First-principles data

| crystal | symmetry | system | method | remark | result |
|---|---|---|---|---|---|
| TiSi2(131) surface step SiH2I2(ad) → SiH2I(ad) + I(ad) (Strukturbericht C54, Si/Ti-terminated, cell edges a < b < c) | - | - | rev-vdW-DF2 | not checked against measurements; an adsorbate has partly split | surface reaction energy ΔE, each adsorbate in its own cell -1.09 eV |
| a-Si3N4 with an areal density of 4.3 per nm² for NH2 and 4.3 per nm² for NH | - | Mo(CO)6 adsorbed on a full inhibitor layer of benzotriazole (bound by benzotriazole + NH2* → C6H4N3* + NH3; 3.4 per nm²), A = 1.16 nm² per cell | transition-state theory on ωB97M-V//r2SCAN+rVV10 | not checked against measurements; one patch of a glass that a learned potential made; the slab has a lower form; with estimated vibrations | Arrhenius desorption activation energy of the intact molecule at 250 °C 0.59 eV; decadic logarithm of the molecular desorption rate constant in s⁻¹ at 150 °C 9.4; decadic logarithm of the molecular desorption rate constant in s⁻¹ at 250 °C 10.8; decadic logarithm of the molecular desorption rate constant in s⁻¹ at 350 °C 11.7 |
| clean Cu(100) surface | - | reaction HfCl4 → HfCl3* + Cl* at a full inhibitor layer of (dimethylamino)trimethylsilane (bound by SiMe3(NMe2) → SiC5H14N* + ½ H2; 2.0 per nm²), A = 1.01 nm² per cell | rev-vdW-DF2//r2SCAN+rVV10 | not checked against measurements; the inhibitors move aside, over an unknown barrier; the top may be a constrained point on the way into the layer | ΔE_TS (vs. separated reactants) 0.30 eV; increase in TS energy caused by the inhibitor, relative to the uninhibited surface, each at its best site 1.11 eV |
| 4H-CSi | - | fluorine substituting for carbon (F_C), 4H polytype, charge +2, spin 1/2, on the quasi-cubic site of C, about Cs symmetry, nucleus: Si with 4 C at 1.88 to 1.92 Å, 2.9 Å from the atom with the most spin, mean of 2 alike | HSE06 | this charge is never the stable one; the isotropic part lacks core polarization | ²⁹Si a_iso -16.6 MHz; ²⁹Si anisotropic HFCC A_aniso (A∥ = A_iso + 2A_aniso) -0.77 MHz |
| surface-hydroxylated m-HfO2(001) (7.6 OH_br/nm²) | - | Hf atom (in C6H18HfN3; bonded to 3 N, and to 3 O of the surface) of the adsorbed product of the step O-H* + Hf(NMe2)4 → O-Hf(NMe2)3* + HNMe2, surface coverage 0.95 nm⁻² | r2SCAN ΔSCF on r2SCAN+rVV10 geometries | its lab check passed, but had no case like this; its calibration, in a metal, may not carry over; the product may have lower forms; less sure for a transition metal in a compound | Hf 4f7/2 core-electron binding energy (CEBE) from the adsorbate-free substrate's vacuum level on a scale anchored to one measured line 20.58 eV |
| I2La2Te | #166 | geometry optimized at the r²SCAN level | LAK + Boltzmann transport with a constant mean free path | the same calculation in r2SCAN missed its lab check; without dispersion, so weakly bound layers or chains may lie too far apart; the mean Hall coefficient's sign depends on the scattering that is assumed; so anisotropic that a polycrystal's value can lie far from the mean; numerically unsure, as it hardly conducts in one direction | ordinary Hall coefficient R_0 at 295 K in a weak field parallel to a (negative for electron-like carriers) -20.7 ×10⁻¹⁰ m³/C; initial slope dρ_H/dB of the ordinary Hall resistivity at 295 K for B ∥ c (negative if electron-like) -8.71 ×10⁻¹⁰ m³/C; direction-averaged ordinary low-field Hall coefficient R_H at 295 K (negative for electrons) -16.7 ×10⁻¹⁰ m³/C |
| oxygen interstitial (O_i) in amorphous In-Ga oxide with In:Ga = 1:5 | - | at a site where it rests at charge 0 as a peroxide ion, with O bonded to Ga at 1.88 Å, In at 2.13 Å, and O bonded to Ga at 1.86 Å, Fermi level at the conduction band minimum, against ½O2 | HISS | a learned potential made the glass; not checked against measurements, and a related check on crystals missed; one site in one model | energy required to form the defect in charge state 0 0.89 eV |
| Ru(0001) with a quarter monolayer of atomic oxygen adsorbed at hcp hollows in a (2×2) arrangement | - | C atom (bonded to 3 H and Hf, and to Ru of the surface) of intact adsorbed HfCp2Me2, surface coverage 0.99 nm⁻² | PBEsol ΔSCF on r2SCAN+rVV10 geometries | not checked against measurements; at best metastable, as a reacted form is lower | core-level C 1s binding-energy shift (relative to C bonded to 3 H and Hf in gaseous HfCp2Me2, after adding the adsorbate-free surface's work function) 0.78 eV |
| the reaction CO* → C* + O* on Si-terminated tetragonal MoSi2(112) | - | - | harmonic transition-state theory on rev-vdW-DF2 | this method missed its lab check on barriers; the surface itself rearranges | log₁₀ of the forward rate constant k_f (s⁻¹) at 200 °C 4.2; log₁₀ of the forward rate constant k_f (s⁻¹) at 300 °C 5.6; log₁₀ of the forward rate constant k_f (s⁻¹) at 400 °C 6.5; log10 of the reverse reaction rate per site in s⁻¹ at unit coverages and 300 °C 1.2; log10 of the fraction of gas-phase collisions with the surface that lead to reaction at 300 °C -4.2 |
| oxidative addition Mo(CO)5(g) + CH3CH2I(g) → Mo(C2H5)I(CO)5(g) | - | - | ωB97M-V//ωB97X-D3(BJ) | this method missed its lab check on transition metals' reaction enthalpies; a species has a lower, rearranged form | 298 K reaction enthalpy -54.2 kJ mol⁻¹; Gibbs free energy of reaction at 100 °C and 1 bar 8.6 kJ mol⁻¹; Gibbs free energy of reaction at 200 °C and 1 bar 25.8 kJ mol⁻¹; Gibbs free energy of reaction at 300 °C and 1 bar 42.8 kJ mol⁻¹; Gibbs free energy of reaction at 400 °C and 1 bar 59.7 kJ mol⁻¹ |
| Ru-Al compound RuAl | #221 | Ru randomly substituted for Al, 12% of Al sites, equivalent to 6.1 per 100 total lattice sites, no thermal vibrations, isotropic average | r2SCAN + Kubo-Greenwood on PBEsol geometries | not checked against measurements; run without spin, though such a defect may be magnetic | ρ_res 54.2 μΩ·cm; residual resistivity per unit defect concentration 8.8 μΩ cm per % of sites |
| 6-atom iridium nucleus on the clean TaC(100) surface | - | putative global minimum, unreacted with the surface | r2SCAN+rVV10 | this method missed its lab check | cluster binding energy per atom vs. separated adatoms on the surface (positive = bound) 0.84 eV; ΔE per atom relative to bulk metal 1.06 eV; E_b = (E_slab + n E_atom − E_cluster/slab)/n 6.52 eV; splitting energy into 4-atom + 2-atom adsorbed clusters 0.81 eV; splitting energy into 3-atom + 3-atom adsorbed clusters 0.64 eV |
| amorphous SiO2 with 4.1×10¹⁴ OH/cm² | - | reaction C4H10O3P* + H* → BuPO3H2 at a full inhibitor layer of butylphosphonic acid (bound by BuPO3H2 + OH* → PC4H10O3* + H2O; 3.4 per nm²), A = 1.45 nm² per cell | rev-vdW-DF2//r2SCAN+rVV10 | r2SCAN+rVV10 missed its lab check on layers' densities and losses; one patch of a glass that a learned potential made; other bonds change too; the slab has a lower form | reaction energy with products adsorbed 0.87 eV; ΔE_rxn to the separated products 3.46 eV; by-product desorption energy 2.59 eV |
| gaseous CoCl2(NHMe2) | - | name: dichloro(dimethylamine)cobalt | ωB97X-D3(BJ) | - | Hirshfeld charge on Co 0.34 e; Hirshfeld charge on each Cl atom -0.32 e; Hirshfeld charge on the dimethylamine ligand 0.30 e; Hirshfeld spin population on the Co atom 2.68; Hirshfeld spin density on each chlorine atom 0.11; Hirshfeld spin population on the dimethylamine ligand 0.09 |
| 2L H-MoTe2 (parallel, AbA BcB → AbA CaC sliding) | - | compressed along the stacking direction at 1 GPa, stacking written bottom first, anions in caps | LDA | not checked against measurements | single-layer 2D elastic constant C11 96.5 N/m; single-layer 2D elastic constant C12 20.2 N/m |
| dissociation of SiCl2N(C(CH3)(NCH3))(CH3)* into SiClN(C(CH3)(NCH3))(CH3)* and Cl* on Si-terminated CoSi2(111) | - | - | rev-vdW-DF2 | this method missed its lab check | activation barrier relative to the adsorbed reactant 0.62 eV |